Calculated properties

crystal & space group & case & theory & remark & result \\
\hline
Ti2NO (11-20) surface & R-3m & 9.0 Å film & GGA-PBEsol & - & density of states within about 0.2 eV of the Fermi energy 0.691 states/eV per atom \\
YCu2Ge2 & I4/mmm & - & r²SCAN & - & density of states within about 0.2 eV of the Fermi energy 0.210 states/eV per atom \\
CoRhAl2 (110) surface & P4/mmm & 4.2 Å film & r2SCAN+rVV10 & - & density of states within about 0.2 eV of the Fermi energy 0.552 states/eV per atom; degree of spin polarisation around E_F -16.48 %; largest atomic spin magnetic moment 1.549 Bohr magnetons \\
HfZr2Ti3N6 (100) surface & C2/m & 4.7 Å film & GGA-PBEsol & - & density of states within about 0.2 eV of the Fermi energy 0.666 states/eV per atom \\
Ti4NbRu5 (101) surface & P4/m & 8.4 Å film & LDA & - & density of states within about 0.2 eV of the Fermi energy 0.778 states/eV per atom \\
LaNi2Si & R-3m & (11-20) surface, 4.0 Å film & LDA & - & density of states within about 0.2 eV of the Fermi energy 1.029 states/eV per atom \\
NiCu4 & - & (001) film, about 11 Å thick ({311} on the underlying cubic axes), with Ag for the outermost Cu & GGA-PBE & - & density of states within about 0.2 eV of the Fermi energy 0.485 states/eV per atom \\
MnFe (110) surface & P4/mmm & 5.1 Å film & GGA-PBEsol & doubtful & density of states within about 0.2 eV of the Fermi energy 2.356 states/eV per atom \\